* (010)-oriented ordered Cd0.75Zn0.25S0.75Te0.25 surface (#8), 10.3 Å film: Stillinger-Weber (force field) surface energy γ 0.78 J/m²
* (0001)-oriented Co2Fe7 surface (#164), 14.6 Å film: vdW-DF2 (remark: doubtful: it includes the strain energy of another functional's geometry) surface energy γ 2.59 J/m²